Computed values

Calculations on ZrLiCsF6 in P312 with DFT-PBEsol yield a minimum optical phonon frequency ω_min at the Γ point (imaginary modes negative) of 47.14 cm-1, an ε∞ (isotropic average) of 2.079, a direction-averaged n(0) of 1.442 and an optical birefringence (extraordinary minus ordinary) of -0.002.
Calculations on the V_Ge^0 defect (9-fold site) in PdSr2Ge2 in C2/m (relative to the pure elements, supercell of 30 atoms) with DFT-PBEsol yield a formation energy of 1.54 eV.
Calculations on PuOs2Si2 in I4/mmm with PBEsol+SOC yield a density of electronic states g(E) within roughly 0.2 eV on either side of the Fermi level of 1.529 states/eV per atom, a largest local spin magnetic moment μ_spin of 4.331 Bohr magnetons and a maximum on-site orbital magnetic moment (absolute value) of 2.738 Bohr magnetons.
Calculations on W2Nb2Ti3N7 in P3m1 with hybrid DFT (HSE06) yield a density of electronic states g(E) within roughly 0.4 eV on either side of the Fermi level of 0.265 states/eV per atom.
With vdW-DF-cx, we obtain for a neutral W-on-Te antisite (site 4 of 4) in Nb2WSe2Te4 in P3m1 (36-atom cell, from the pure elements) (remark: doubtful: it includes the strain energy of another functional's geometry) a formation energy of 3.30 eV.
Calculations on ZnMgLi2N2 in R3m with hybrid DFT (HSE06) yield an electron effective mass m* of 0.23 m_0.
With r²SCAN+D3(BJ)-ATM, we obtain for LaSrO4 in Cm a volume of 16.0 Å^3/atom.
Calculations on Mn2CrSrF8 (100) in Cmmm (slab thickness = 7.0 Å) with hybrid DFT (HSE06) (remark: not the ground state) yield a largest local spin magnetic moment μ_spin of 4.395 Bohr magnetons.
Calculations on the Ce_Mo defect in molybdenum (on 1 of 32 sublattice sites) with DFT (r2SCAN) (remark: doubtful) yield a density of electronic states g(E) within roughly 0.4 eV on either side of the Fermi level of 0.619 states/eV per atom.
With hybrid DFT (HSE06), we obtain for the Pd_Bi defect (site 2 of 2) in Bi2SrO4 in C2/m (dopant: Pd, 12.5%) (remark: doubtful) a theoretical largest spacing between adjacent energy levels near the Fermi level of 1.732 eV.
Calculations on BaLiP (11-20) in P-6m2 (slab thickness = 8.7 Å) with MACE-MPA-0 (machine-learned potential) yield a surface energy of 0.65 J m⁻².
With DFT-PBEsol, we obtain for Pt3IrSc2 in R-3m a volume of 16.9 Å^3/atom.
With DFT-PBEsol, we obtain for a (100)-oriented film of strontium trisulfide (thickness ≈ 13 Å, Se substituted for the outermost S) a valence band maximum below the vacuum level of 5.31 eV.
Calculations on IrLaAs2 (11-20) in R-3m (slab thickness = 4.1 Å) with DFT-PBEsol yield a WF of 3.73 eV.
With DFT-PBEsol, we obtain for AlCo3Mn2 in Cmmm a formation energy per atom of -0.21 eV per atom.
Calculations on HgZn3S4 in P63mc with Stillinger-Weber (force field) yield a volume of 21.1 Å^3/atom.
With hybrid DFT (HSE06), we obtain for SnTi3 (110) in Cmcm (slab thickness = 15.0 Å) (remark: doubtful: it includes the strain energy of another functional's geometry) a surface energy of 1.67 J m⁻².
With r²SCAN+SOC, we obtain for Ga3Pt2Sc3 in P-62m a formation energy per atom of -0.96 eV per atom.
Calculations on Ni2Pt5Co2Fe (110) in P4/mmm (slab thickness = 5.7 Å) with DFT-PBEsol yield a mean distance to the closest neighbouring atom of 2.577 Å, an extent of the slab's atomic coordinates along the surface normal of 3.748 Å and a min. internuclear distance of 2.538 Å.
Calculations on GaZnAg2Ca4 (11-20) in R-3m (slab thickness = 12.8 Å) with DFT-PBEsol yield a WF of 3.12 eV.
With DFT (r2SCAN), we obtain for NbTiHf2N4 in I-4m2 an a of 4.442 Å and a cell parameter along the c axis of 8.860 Å.
Calculations on SnAg2SeTe2 in Cmc21 with hybrid DFT (HSE06) yield a formation energy per atom of -0.24 eV per atom.
Calculations on Ru2Nb3Ta in Amm2 with r²SCAN+D3(BJ)-ATM+SOC yield a volume of 16.4 Å^3/atom.
With rSCAN, we obtain for HgRbBr3 (110) in C2/m (slab thickness = 8.3 Å) a CBM depth below vacuum of 3.94 eV.
Calculations on the V_Ti^0 defect in TiLaSb2 in P4/nmm (relative to the pure elements, supercell of 32 atoms) with DFT (r2SCAN) yield a formation energy of 1.27 eV.
Calculations on the V_As^0 defect (3-fold site) in LaAs5 in P21/m (36-atom supercell, As-rich conditions) with SevenNet-0 (machine-learned potential) (remark: doubtful: it relaxed to a cell whose proportions differ from the given one's by over 8%) yield a formation energy of 0.43 eV.
Calculations on the P_Ga^0 defect in GaPOS3 in P1 (relative to the pure elements, supercell of 36 atoms) with DFT (LDA) (remark: doubtful: it includes the strain energy of another functional's geometry) yield a formation energy of 2.82 eV.
Calculations on the (001) surface of V6W5Mo in Immm (19.3 Å film) with DFT (r2SCAN) yield a surface energy of 3.14 J m⁻².
With r²SCAN+rVV10, we obtain for Co5V4Sb5 in I-4 a theoretical largest spacing between adjacent energy levels near the Fermi level of 0.880 eV and a theoretical HOMO-LUMO gap of 0.880 eV.
Calculations on the V_Sb^0 defect (site 1 of 3) in Al5P2Sb3 in R3m (70-atom simulation cell) with hybrid DFT (HSE06) (remark: doubtful: the step to a band edge, which was taken from another method's bands, may not hold here) yield a theoretical largest spacing between adjacent energy levels near the Fermi level of 0.565 eV.
With hybrid DFT (HSE06), we obtain for Al4Ni2RhIr (110) in P4/mmm (slab thickness = 6.2 Å) a theoretical energy gap of 0.00 eV.
With hybrid DFT (HSE06), we obtain for the Lu_Sn defect in Cu3Au-type SnPt3 (on 1 of 8 sublattice sites) a density of electronic states g(E) within roughly 0.4 eV on either side of the Fermi level of 0.286 states/eV per atom.